Calculations on Zn₄Cd₄S₃Se₅ in P3m1 with r2SCAN (remark: doubtful) yield an ε∞ (isotropic average) of 6.039 and a directionally averaged long-wavelength refractive index of 2.458.
With HSE06, we obtain for La-site Hf (HfLa) in Rh₂LaP₂ in Cmme (on 1 of 6 sublattice sites) a substitution energy E_sub of 1.9 eV.
Calculations on Sn-site Nb (NbSn) in SnCdAg₂S₄ in Pmn2₁ (on 1 of 4 sublattice sites) with revM06 yield a calculated energy of the lowest unoccupied state relative to the highest occupied state of 2.126 eV, a total magnetic moment per cell of 0.999 Bohr magnetons and a maximum site-projected spin moment of 0.767 Bohr magnetons.
Calculations on Zn₃Sc₂Si in Fmmm with rev-vdW-DF2 yield a density of states within about 0.4 eV of the Fermi energy of 0.560 states/eV per atom.